Simulation summary

hexagonal GaMgY [P-62m], crystal structure from r2SCAN by LAK → resistivity–mean free path product for transport along a, constant-λ approximation 159 ×10⁻¹⁶ Ω m², ρλ along the c axis at constant λ 53.1 ×10⁻¹⁶ Ω m², ratio λ/⟨σ⟩ of mean free path to direction-averaged conductivity (constant λ) 95.5 ×10⁻¹⁶ Ω m²
Si(100)-2×1:H, with a single H on every dimer atom, Mo(CO)6 adsorbed, at a gas pressure of 10 Pa, in a 1.18 nm² simulation cell by transition-state theory on HSE06-D3(BJ)//r2SCAN+rVV10 (remark: not checked against measurements) → log10(equilibrium coverage) of the molecularly adsorbed species at 250 °C, as a fraction of sites and with reactions neglected -8.3
PtSi [Pnma], randomly placed Si atoms on Pt sites, 12.0 per 100 lattice sites, or 24% of the Pt sites by LDA on PBEsol geometries (remark: the perfect host distorts too; the lattice partly rebuilt itself on relaxing; a cell changed shape, which a film might not allow; not fully relaxed) → DOS at EF 0.28 states/(eV atom)
zinc-blende InP [F-43m], vacancy of In, net spin 1 μB at charge 0 and 2 μB at charge -1, in a metastable form at charge 0 by HSE (remark: the same atoms are lower as another defect; may be a broken-symmetry spin state; the spin is unsure; such values missed their lab check) → energy of the effective phonon mode at charge 0, 1D configuration coordinate for the 0/-1 transition 11 meV, relaxation energy in charge state -1, from the equilibrium geometry of charge state 0 0.34 eV, Huang-Rhys parameter for charge state -1, from the relaxed geometry of charge state 0 26, energy of the effective phonon mode at charge -1, 1D configuration coordinate for the 0/-1 transition 12 meV, emission FWHM at 0 K for electron capture in charge state 0 0.11 eV
sapphire (Al₂O₃), N incorporated on the O sublattice (N_O), charge state +5, off-site N (interstitial–vacancy-like), free-carrier scattering neglected, defect concentration 1×10²⁰ cm⁻³ by r2SCAN + T-matrix and Boltzmann transport (remark: this method missed its lab check on dopants that give free carriers) → average defect scattering rate of 2 THz phonons from mass contrast alone 0.00037 ns⁻¹, average defect scattering rate of 3 THz phonons from mass contrast alone 0.0018 ns⁻¹, average defect scattering rate of 4 THz phonons from mass contrast alone 0.0058 ns⁻¹, average defect scattering rate of 6 THz phonons from mass contrast alone 0.030 ns⁻¹, average defect scattering rate of 8 THz phonons from mass contrast alone 0.075 ns⁻¹, average defect scattering rate of 12 THz phonons from mass contrast alone 2.1 ns⁻¹
the reactant complex of the gas-phase ligand exchange Ru(dmpd)2 + Al(CH3)3 → Ru(dmpd)(CH3) + Al(dmpd)(CH3)2, singlet; dmpd: 2,4-dimethylpentadienyl by PW6B95-D3(BJ)//ωB97X-D3(BJ) (remark: not checked against measurements) → H(298 K) − ΣH(free reactants, 298 K) -33.6 kJ/mol
gas-phase reaction Ru(acac)3 + H2O → Ru(OH)(acac)2 + Hacac, acac: acetylacetonato by transition-state theory on PBE0-D3(BJ) (remark: not checked against measurements; the saddle lies below the separated products; the barrier from the reactants' complex may be much higher) → log10 of the pseudo-first-order rate coefficient (s⁻¹) at 200 °C under 100 Pa of the co-reactant -7.5, log10 of the pseudo-first-order rate coefficient (s⁻¹) at 300 °C under 100 Pa of the co-reactant -5.8, log10 of the pseudo-first-order rate coefficient (s⁻¹) at 400 °C under 100 Pa of the co-reactant -4.5
amorphous Ga-Zn oxide (Ga:Zn = 5:1), O atom (bonded to 3 Ga at 1.86 to 1.92 Å) (the 2nd highest in coupling of 3 such), defect-free, quenched sample 2 by LAK on r2SCAN geometries (remark: such values missed their lab check; a learned potential made the glass) → C_Q(¹⁷O) 4.90 MHz
surface reaction CH₂CHC(O)CHCCC_ads → CH₂CC(O)CHCCC_ads + H_ads on single-crystal Ir(211) by optB88-vdW//rev-vdW-DF2 (remark: not checked against measurements) → ΔrE for separately adsorbed species 0.10 eV
amorphous InGaZnO4, In atom (bonded to 6 O at 2.13 to 2.52 Å), defect-free, quenched sample 1 by LAK on r2SCAN geometries (remark: such values missed their lab check, which had only other elements; a learned potential made the glass) → quadrupole coupling constant C_Q of ¹¹⁵In 165 MHz
Mo (110), bare, reaction Ru(EtCp)2 → C14H17Ru* + H* (by C-H scission; Ru(EtCp)2 = bis(ethylcyclopentadienyl)ruthenium) at a full inhibitor layer of acetic acid (bound by AcOH → C2H3O* + O* + ½ H2; 3.9 per nm²), less one molecule per cell,, cell footprint 1.54 nm² by optB88-vdW//r2SCAN+rVV10 (remark: not checked against measurements) → saddle-point energy relative to the isolated reactants -0.18 eV, barrier height measured from the adsorbed state 1.19 eV, shift of the transition-state energy by the inhibitor, inhibited less uninhibited surface, each at its best site 2.31 eV, reaction energy from the separated reactants to the adsorbed products -0.40 eV
OH⁻ formation from Zr(OH)₃ by gas-phase DEA with loss of neutral Zr(OH)₂ by B2GP-PLYP-D3(BJ)//ωB97X-D3(BJ) (remark: not checked against measurements; a ground state's spin is unsure) → thermodynamic threshold (T = 0 K) 4.01 eV
the reaction Mo(NH3)(CO)3* → Mo(NH2)(CO)3* + H* on Mo/N-terminated β-Mo2N(001) by harmonic transition-state theory on rev-vdW-DF2 (remark: this method missed its lab check on barriers) → log10 of the rate constant of the forward reaction in s⁻¹ at 200 °C 0.7, log10 of the rate constant of the forward reaction in s⁻¹ at 300 °C 2.9, log10 of the rate constant of the forward reaction in s⁻¹ at 400 °C 4.5, log10 of the reverse reaction rate per site in s⁻¹ at unit coverages and 300 °C -1.0
dissociative ionization of gaseous GaCl₂(AsH₃) by electron impact to give GaCl₂ + AsH₃⁺ + 2 e⁻ by B2GP-PLYP-D3(BJ)//ωB97X-D3(BJ) (remark: not checked against measurements) → thermodynamic threshold (T = 0 K) 10.06 eV
α-cristobalite SiO2(101) with 4.9 single silanols per nm², Al atom (in C3H7AlO; bonded to O, and to 2 O of the surface) of the adsorbed product of the step O-AlMe(OiPr)* + H → O-Al(OiPr)* + CH4 (earlier: AlMe2(OiPr) monomer binds at O-H and loses Me as CH4), coverage 0.61 per nm² by HSE06 ΔSCF on r2SCAN+rVV10 geometries (remark: not checked against measurements; the product may have lower forms) → Al 2p3/2 XPS chemical shift with respect to Al bound to O and 2 C in gas-phase dimethylaluminium isopropoxide 0.60 eV
bare (0001)-oriented ruthenium surface, Cl atom (in ClMoO2; bonded to Mo) of the adsorbed product of the step MoO2Cl2 → MoO2Cl* + Cl*, coverage = 0.99/nm2 by RPBE ΔSCF on r2SCAN+rVV10 geometries (remark: its lab check passed, but had no case like this; the product may have lower forms) → Cl 2p3/2 core-level binding energy (CLBE, Fermi-level reference, aligned to one measured peak) 198.47 eV
tetragonal Al₂Cu [I4/mcm], self-supporting film (orientation (110), thickness 0.99 nm), 9 atomic planes, both surfaces truncated at the Al plane 1.35 Å above the next Al plane, ordered array of 4.9 F adatoms per nm² on the upper surface by r²SCAN (remark: not checked against measurements) → E_ads per F atom (vs. ½ F₂, negative = exothermic, ZPE excluded) -4.85 eV
gaseous Sc(tBu)3 by PBE0-D3(BJ) → total dipole moment 0.00 D, ε_HOMO -5.14 eV, calculated energy difference between the LUMO and the HOMO 4.42 eV, vibrational zero-point energy 933.3 kJ/mol, molar entropy under standard conditions of pressure, 298 K 592 J/(mol K), wavenumber of the strongest IR-active mode in the harmonic approximation 2974 cm⁻¹
the gas-phase reaction Hhfac → CF3CCC(CF3)O + H2O, Hhfac: hexafluoroacetylacetone (enol), hfac: hexafluoroacetylacetonate by transition-state theory on PBE0-D3(BJ) with Lindemann falloff (remark: the same calculation in ωB97M-V missed its lab check on main-group rates) → log₁₀ of the unimolecular rate constant k_uni (s⁻¹) at 300 °C in 100 Pa of N₂ -18.6
a 4-atom Rh cluster on β-Si3N4(10-10) with 4.5 NH2 and 4.5 NH per nm², unreacted with the surface by HSE06+D3(BJ)//r2SCAN+rVV10 (remark: the same calculation in r2SCAN+rVV10 missed its lab check; may include a change of the surface itself; an atom lies within the surface; a lower flat form between the capping groups may have been missed; the flat form isn't level) → energy of the heaped or upright form less the flat-lying form -0.73 eV
Pt cluster with 3 atoms on Pt(111), adsorbed without reacting with the surface by GGA-PBEsol (remark: the same calculation in r2SCAN+rVV10 missed its lab check) → energy of the heaped or upright form less the flat-lying form 1.18 eV
tetragonal AuSrSi₃ [I4mm], crystal structure from r2SCAN by r2SCAN + Boltzmann transport with a constant mean free path (remark: this method missed its lab check; so anisotropic that a polycrystal's value can lie far from the mean) → ordinary Hall effect (OHE) coefficient in a weak a-axis magnetic field at 295 K (negative for electrons) 8.17 ×10⁻¹⁰ m³/C, normal Hall coefficient at 295 K in a weak magnetic field parallel to c (negative for n-type conduction) 7.16 ×10⁻¹⁰ m³/C, ordinary Hall coefficient R0 in the weak-field limit at 295 K, averaged over directions (negative for electron-like carriers) 7.83 ×10⁻¹⁰ m³/C
reaction of HCl with MoO₂(OH)–OMoO₂OH (model compound for MoO₃) that cleaves the Mo–O linkage in aqueous solution, 3 extra explicit H2O, [preassociated etchant] = 1 M, via initial coordination of the entering group to the metal by r2SCAN-D4/SMD//B3LYP-D4 (remark: this method missed its lab check; includes the metal's uptake of water; the metal may hold too few waters; forms with a further bridge, which can be much lower, were left out) → relative Gibbs energy of the post-reaction complex (25 °C, separated reactants as zero) -1.8 kJ/mol
CH₂CH(ads) → CH₂(ads) + CH(ads) on mixed-terminated (Al/Sc) Al₃Sc(111) by harmonic transition-state theory on optB88-vdW//rev-vdW-DF2 (remark: the same calculation in rev-vdW-DF2 missed its lab check on barriers) → log10 of the rate constant of the forward reaction in s⁻¹ at 200 °C 3.7, log10 of the rate constant of the forward reaction in s⁻¹ at 300 °C 5.4, log10 of the rate constant of the forward reaction in s⁻¹ at 400 °C 6.6, log10 of the reverse reaction rate per site in s⁻¹ at unit coverages and 300 °C 1.4
wurtzite-structure Zn₀.₆₇Mg₀.₃₃O with 8.33% of its cation sites occupied by Be, no applied stress, one SQS realization with cell contents Zn₂₈Mg₁₆Be₄O₄₈, uniformly poled (one domain) by GGA-PBEsol (remark: not checked against measurements) → e33 piezoelectric coefficient 1.41 C/m2, e31 piezoelectric coefficient -0.62 C/m2, e15 piezoelectric coefficient -0.44 C/m2, piezoelectric modulus e31,f of a laterally clamped film -1.36 C/m2
the gas-phase protolysis TiCl4 + CH3CH(CH3)OH → Ti(CH3CH(CH3)O)Cl3 + HCl by ωB97X-D3(BJ) → entropy of activation at 298 K with respect to the free reactants (singlet channel, 1 bar standard state) -165.8 J/(mol K), zero-point vibrational energy contribution to the enthalpy of activation from separated reactants along the singlet path -10.8 kJ/mol
zinc blende AlP [F-43m], C incorporated on the Al sublattice (C_Al), q = +1 by GGA-PBEsol → radial distance R of the 4 nearest P atoms from C 1.98 Å, harmonic carbon–phosphorus stretch constant for the 4 closest phosphorus atoms 4.6 eV/Å²
gas-phase dissociative ionization e⁻ + SbPhCl2 → SbPhCl + Cl⁺ + 2 e⁻ by ωB97M-V//ωB97X-D3(BJ) (remark: not checked against measurements) → thermodynamic threshold (T = 0 K) 16.36 eV
amorphous oxide with a metal composition of In:Ga:Zn = 5:1:6, O atom (bonded to 2 In and 2 Zn; 3.92 Å from the defect) at interstitial H (charge -1; as H on metal; nearest metals Zn at 1.7 Å, Zn at 1.7 Å, Zn at 1.8 Å, In at 2.9 Å and Zn at 3.3 Å) by HSE06 on r2SCAN geometries (remark: such values missed their lab check; a learned potential made the glass; usually not the lowest form at this charge; includes a lasting rearrangement of the glass) → C_Q(¹⁷O) -2.77 MHz
the gas-phase dissociation RuEt → Ru + C2H5 by r2SCAN-D4//ωB97X-D3(BJ) (remark: not checked against measurements; a species has a lower, rearranged form; an atom's spin-orbit lowering may be too small) → bond dissociation energy at 0 K 2.09 eV
clean Cu(111) vs. amorphous TiO₂ with 4.1 OH/nm², initial uptake of HfCl4 after the inhibitor trimethoxy(propyl)silane (100 Pa; a full layer wherever it stays), precursor pressure of 10 Pa by transition-state theory on r2SCAN+rVV10 (no better than guessing on published processes) (remark: this method missed its lab check on sticking probabilities; first steps on ideal surfaces, not a film's selectivity; one patch of a glass that a learned potential made; the limits are for a further step that takes 1 s or no time; this approach missed its lab check on selectivity; uptake on TiO2 is rough) → lower bound on log10 of the ratio of uptake rates, Cu(111) to TiO₂, at 150 °C -2.8, lower bound on log10 of the ratio of uptake rates, Cu(111) to TiO₂, at 250 °C -4.5, lower bound on log10 of the ratio of uptake rates, Cu(111) to TiO₂, at 350 °C -5.6, upper limit of the common logarithm of the uptake rate on Cu(111) divided by that on TiO₂, 150 °C 0.3, upper limit of the common logarithm of the uptake rate on Cu(111) divided by that on TiO₂, 250 °C 1.0, upper limit of the common logarithm of the uptake rate on Cu(111) divided by that on TiO₂, 350 °C 1.6
W native oxide, modeled as a-WO₃ with 4.1 OH/nm², reaction Hf(OtBu)4 → Hf(OtBu)3* + OtBu* (Hf(OtBu)4 = tetrakis(tert-butoxo)hafnium), cell footprint 1.46 nm² by r2SCAN+rVV10 (remark: not checked against measurements; one patch of a glass that a learned potential made) → reaction energy from the separated reactants to the adsorbed products -1.61 eV